[ωB97X-D3(BJ)] transition state of the gas-phase ligand exchange SiH2I2 + Al(N(CH3)2)3 → SiHI2N(CH3)2 + AlH(N(CH3)2)2, singlet pathway: imaginary frequency magnitude = 91 cm⁻¹, length of the extra silicon-aluminum bond connecting the two reaction partners = 2.92 Å, Si-Al Mayer bond order (extra bond between the reactants) = 0.15, q_Hirshfeld (first reactant fragment) = -0.03 e
[ωB97X-D3(BJ)] the transition state of the gas-phase oxidative addition IrCl3 + CH3CH2I → Ir(C2H5)Cl3I, triplet path: imaginary frequency magnitude = 301 cm⁻¹, length of the extra iridium-hydrogen bond connecting the two reaction partners = 1.90 Å, Ir-H Mayer bond order (extra bond between the reactants) = 0.23, q_Hirshfeld (first reactant fragment) = -0.24 e, fragment spin population of reactant 1 = 1.80